Co₂YSi (space group R3̄m, rhombohedral); DFT-PBE; magnetic moment 0.0 μB/atom
Mn₃Co₂O₈ (space group Pmn2₁, orthorhombic); DFT-r2SCAN (remark: the magnetic order is undecided); magnetic moment 0.2 μB/atom